Simulation summary

Q: What does DFT-PBEsol give for the (110) surface of fluorite-type CoSi2 in Fm-3m (7.5 Å film)?
A: The avg. NN distance rNN is 2.289 Å, the geometric slab thickness excluding atomic radii is 5.698 Å and the smallest interatomic separation is 2.288 Å.

Task: estimate the DFT-PBEsol result for a (100) slab of SrCuMnAs2 in I-4m2 (t_film = 4.0 Å).
Answer: avg. NN distance rNN 2.489 Å, geometric slab thickness excluding atomic radii 5.171 Å and smallest interatomic separation 2.302 Å

Q: What does DFT-PBE give for a (001) slab of rocksalt ScSb (t_film = 11.8 Å)?
A: The avg. NN distance rNN is 2.900 Å, the geometric slab thickness excluding atomic radii is 9.123 Å and the smallest interatomic separation is 2.850 Å.

Task: estimate the DFT-PBE result for a (10-10) slab of Ga3ScAl2N6 in P31m (t_film = 14.6 Å).
Answer: avg. NN distance rNN 1.909 Å, geometric slab thickness excluding atomic radii 13.20 Å and smallest interatomic separation 1.797 Å

Q: What does DFT-PBE give for a (11-20) slab of AuAg in R-3m (t_film = 7.3 Å)?
A: The avg. NN distance rNN is 2.868 Å, the geometric slab thickness excluding atomic radii is 5.835 Å and the smallest interatomic separation is 2.852 Å.

Q: What does DFT-PBE give for the (001) surface of Ta2NbC3 in Immm (19.0 Å film)?
A: The avg. NN distance rNN is 2.201 Å, the geometric slab thickness excluding atomic radii is 17.46 Å and the smallest interatomic separation is 2.098 Å.

Task: estimate the PBE+D3(BJ) result for a sheet of 2H-SnS2 in P-3m1 (3 layers).
Answer: avg. NN distance rNN 2.585 Å, distance between the outermost atomic planes 14.61 Å and mean interlayer spacing ⟨d⟩ 5.820 Å

Task: estimate the DFT-PBE result for the (110) surface of ZrTiGe2Si2 in F222 (11.0 Å film).
Answer: avg. NN distance rNN 2.611 Å, geometric slab thickness excluding atomic radii 10.44 Å and smallest interatomic separation 2.569 Å

Task: estimate the PBE+D3(BJ) result for an ultrathin sheet of SnO in Pmn2_1 (layer count 3).
Answer: avg. NN distance rNN 2.153 Å, distance between the outermost atomic planes 14.22 Å and mean interlayer spacing ⟨d⟩ 5.763 Å

Q: What does DFT-PBEsol give for the (11-20) surface of NbWC in P3m1 (6.2 Å film)?
A: The avg. NN distance rNN is 2.080 Å, the geometric slab thickness excluding atomic radii is 4.638 Å and the smallest interatomic separation is 2.020 Å.

Q: What does DFT-PBEsol give for the (010) surface of TiMo2 in P21/m (6.6 Å film)?
A: The avg. NN distance rNN is 2.635 Å, the geometric slab thickness excluding atomic radii is 4.396 Å and the smallest interatomic separation is 2.609 Å.

Task: estimate the DFT-PBEsol result for a (11-20) slab of FeCo5 in P-6m2 (t_film = 3.7 Å).
Answer: avg. NN distance rNN 2.335 Å, geometric slab thickness excluding atomic radii 2.439 Å and smallest interatomic separation 2.285 Å

Task: estimate the DFT (LDA) result for the (11-20) surface of VBC in P-6m2 (6.9 Å film).
Answer: avg. NN distance rNN 1.791 Å, geometric slab thickness excluding atomic radii 5.629 Å and smallest interatomic separation 1.544 Å

Task: estimate the DFT (LDA) result for a (0001) slab of trigonal Te in P3_121 (t_film = 6.0 Å).
Answer: avg. NN distance rNN 3.009 Å, geometric slab thickness excluding atomic radii 3.438 Å and smallest interatomic separation 3.009 Å

Task: estimate the DFT-PBE result for a (100) slab of In3PAsSb in Imm2 (t_film = 8.9 Å).
Answer: avg. NN distance rNN 2.651 Å, geometric slab thickness excluding atomic radii 7.312 Å and smallest interatomic separation 2.556 Å

Q: What does DFT-PBE give for a (0001) surface slab of ScCd3 (thickness ≈ 7 Å, Zn substituted for the outermost Cd)?
A: The avg. NN distance rNN is 2.913 Å, the distance between the outermost atomic planes is 4.761 Å and the nearest-neighbour distance from a substitution site to the rest of the slab is 2.913 Å.

Task: estimate the DFT-PBE result for a (010) slab of WMoGe2Si2 in Cmmm (t_film = 12.1 Å).
Answer: avg. NN distance rNN 2.592 Å, geometric slab thickness excluding atomic radii 11.31 Å and smallest interatomic separation 2.415 Å

Q: What does r2SCAN+D3(BJ) give for an ultrathin sheet of TiSn2S6 in C2/m (layer count 2)?
A: The avg. NN distance rNN is 2.497 Å, the distance between the outermost atomic planes is 8.881 Å and the mean interlayer spacing ⟨d⟩ is 5.899 Å.

Task: estimate the DFT-PBE result for a (001) slab of phase V Na2SO4 (t_film = 6.2 Å).
Answer: avg. NN distance rNN 1.742 Å, geometric slab thickness excluding atomic radii 4.887 Å and smallest interatomic separation 1.495 Å

Task: estimate the DFT-PBE result for a (11-20) slab of AgCrS2 in R3m (t_film = 7.1 Å).
Answer: avg. NN distance rNN 2.342 Å, geometric slab thickness excluding atomic radii 5.536 Å and smallest interatomic separation 2.286 Å

Q: What does DFT (LDA) give for an ultrathin sheet of W3SeS5?
A: The avg. NN distance rNN is 2.403 Å, the distance between the outermost atomic planes is 3.288 Å, the lattice constant a is 5.454 Å, the average distance from Se to its 3 nearest neighbors is 2.516 Å and the average distance from S to its 3 nearest neighbors is 2.390 Å.

Task: estimate the PBE+D3(BJ) result for an ultrathin sheet of PbHfNP in R3m (layer count 3).
Answer: avg. NN distance rNN 2.436 Å, distance between the outermost atomic planes 19.03 Å and mean interlayer spacing ⟨d⟩ 7.266 Å

Task: estimate the DFT-PBEsol result for a (10-10) slab of 2H-AlN (t_film = 13.5 Å).
Answer: avg. NN distance rNN 1.851 Å, geometric slab thickness excluding atomic radii 11.60 Å and smallest interatomic separation 1.770 Å

Q: What does DFT-PBEsol give for a (10-11) slab of SrAl2Si2 in P-3m1 (t_film = 6.5 Å)?
A: The avg. NN distance rNN is 2.582 Å, the geometric slab thickness excluding atomic radii is 4.330 Å and the smallest interatomic separation is 2.397 Å.